{"compound": "InTiCN", "space_group": "P4/mmm", "method": "rSCAN", "average DOS within approximately ±0.2 eV of the Fermi level [states/eV per atom]": 0.286, "mean magnitude of the group velocity on the Fermi surface [10⁵ m/s]": 5.467}
{"compound": "hexagonal close-packed Zr", "system": "+2% [112̄0] uniaxial strain, lateral dimensions fixed", "method": "GGA-PBE", "average DOS within approximately ±0.2 eV of the Fermi level [states/eV per atom]": 1.046, "mean magnitude of the group velocity on the Fermi surface [10⁵ m/s]": 3.205, "elastic strain energy [meV/atom]": 3.807, "uniaxial stress (+ tensile, − compressive) [GPa]": 2.670}
{"compound": "MnFe₂Co", "space_group": "Pmmm", "system": "-2.25% [100] uniaxial strain, lateral dimensions fixed", "method": "WC", "average DOS within approximately ±0.2 eV of the Fermi level [states/eV per atom]": 0.916, "mean magnitude of the group velocity on the Fermi surface [10⁵ m/s]": 2.674, "spin polarization around the Fermi energy [%]": 55.89, "maximum local spin moment [μB]": 2.489}
{"compound": "PbGe₇", "space_group": "Pmm2", "method": "LDA", "average DOS within approximately ±0.2 eV of the Fermi level [states/eV per atom]": 0.038, "Voigt–Reuss–Hill shear modulus [GPa]": 43.17, "Young's modulus E in the Hill approximation [GPa]": 105.7, "polycrystalline Poisson's ratio ν (Hill average)": 0.224, "longitudinal wave speed cL in a polycrystal [km/s]": 4.387, "polycrystalline shear wave velocity [km/s]": 2.617}
{"compound": "GeTaCSn", "space_group": "P3m1", "method": "LDA", "average DOS within approximately ±0.2 eV of the Fermi level [states/eV per atom]": 0.460}
{"compound": "PdTa2S4Se2", "system": "sheet", "method": "GGA-PBEsol", "average DOS within approximately ±0.2 eV of the Fermi level [states/eV per atom]": 0.139}
{"compound": "α-Ti", "space_group": "P63/mmc", "system": "+2.4% biaxial strain in the (0001) plane, other dimensions held", "method": "GGA-PBEsol", "average DOS within approximately ±0.2 eV of the Fermi level [states/eV per atom]": 1.104, "elastic strain energy [meV/atom]": 13.43, "avg. in-plane stress (+ = tension) [GPa]": 5.955}
{"compound": "NaCl-type LaSe", "method": "GGA-PBE", "average DOS within approximately ±0.2 eV of the Fermi level [states/eV per atom]": 0.638, "mean magnitude of the group velocity on the Fermi surface [10⁵ m/s]": 6.463}
{"compound": "Pt3PdGe2Si2", "space_group": "Pm", "system": "+1.6% uniaxial strain along [001], other dimensions held", "method": "GGA-PBEsol", "average DOS within approximately ±0.2 eV of the Fermi level [states/eV per atom]": 0.258, "elastic strain energy [meV/atom]": 2.776, "uniaxial stress (+ tensile, − compressive) [GPa]": 3.812}
{"compound": "La2ScVO6", "space_group": "P4/mmm", "system": "on the lattice of La2ScAlO6", "method": "GGA-PBE", "average DOS within approximately ±0.2 eV of the Fermi level [states/eV per atom]": 0.280, "spin polarization around the Fermi energy [%]": 89.68, "maximum local spin moment [μB]": 1.849}
{"compound": "W₆Ag", "space_group": "Fmmm", "system": "(100) plane strained biaxially by -1.6%", "method": "GGA-PBE", "average DOS within approximately ±0.2 eV of the Fermi level [states/eV per atom]": 0.513, "avg. in-plane stress (+ = tension) [GPa]": -6.242}
{"compound": "rutile WO2", "space_group": "P42/mnm", "system": "-0.8% biaxial strain in the (001) plane", "method": "GGA-PBE", "average DOS within approximately ±0.2 eV of the Fermi level [states/eV per atom]": 0.313, "elastic strain energy [meV/atom]": 2.921, "avg. in-plane stress (+ = tension) [GPa]": -5.273}
{"compound": "γ-TiCu", "method": "LDA", "average DOS within approximately ±0.2 eV of the Fermi level [states/eV per atom]": 0.575, "mean magnitude of the group velocity on the Fermi surface [10⁵ m/s]": 4.040}
{"compound": "Ti3VSi3Ge", "space_group": "Pm", "system": "-1% biaxial strain in the (010) plane", "method": "GGA-PBEsol", "average DOS within approximately ±0.2 eV of the Fermi level [states/eV per atom]": 0.637, "elastic strain energy [meV/atom]": 1.866, "avg. in-plane stress (+ = tension) [GPa]": -2.079}
{"compound": "CuSn₂", "space_group": "I4/mmm", "system": "constrained to the AgSn₂ lattice", "method": "GGA-PBEsol", "average DOS within approximately ±0.2 eV of the Fermi level [states/eV per atom]": 0.396, "mean magnitude of the group velocity on the Fermi surface [10⁵ m/s]": 8.888}
{"compound": "ZrWSn₂S₄", "space_group": "P6̄m2", "system": "(0001) plane strained biaxially by +0.75%", "method": "LDA", "average DOS within approximately ±0.2 eV of the Fermi level [states/eV per atom]": 0.313}
{"compound": "SrMg₂Pb", "space_group": "P4/mmm", "method": "GGA-PBEsol", "average DOS within approximately ±0.2 eV of the Fermi level [states/eV per atom]": 0.511, "mean magnitude of the group velocity on the Fermi surface [10⁵ m/s]": 6.431}
{"compound": "Zr₃C₂", "space_group": "P6₃/mmc", "system": "constrained to the Ti₃C₂ lattice", "method": "LDA", "average DOS within approximately ±0.2 eV of the Fermi level [states/eV per atom]": 0.145}
{"compound": "ScTaFe₂", "space_group": "Fm3̄m", "system": "constrained to the TiTaFe₂ lattice", "method": "GGA-PBEsol", "remark": "doubtful", "average DOS within approximately ±0.2 eV of the Fermi level [states/eV per atom]": 0.283}
{"compound": "InGaNSb", "space_group": "P3m1", "method": "GGA-PBE", "average DOS within approximately ±0.2 eV of the Fermi level [states/eV per atom]": 0.275}
{"compound": "CoNiAl₂", "space_group": "P4/mmm", "system": "under 8 GPa pressure", "method": "LDA", "average DOS within approximately ±0.2 eV of the Fermi level [states/eV per atom]": 0.518, "mean magnitude of the group velocity on the Fermi surface [10⁵ m/s]": 4.095}
{"compound": "Sr₂N", "space_group": "R3̄m", "system": "constrained to the Ba₂N lattice", "method": "r2SCAN+D3(BJ)", "average DOS within approximately ±0.2 eV of the Fermi level [states/eV per atom]": 0.279, "mean magnitude of the group velocity on the Fermi surface [10⁵ m/s]": 5.475}
{"compound": "TiS", "space_group": "P6₃/mmc", "method": "GGA-PBEsol", "average DOS within approximately ±0.2 eV of the Fermi level [states/eV per atom]": 0.566, "mean magnitude of the group velocity on the Fermi surface [10⁵ m/s]": 2.792}
{"compound": "RuCo2PtSi4", "space_group": "R-3m", "method": "r²SCAN", "average DOS within approximately ±0.2 eV of the Fermi level [states/eV per atom]": 0.451}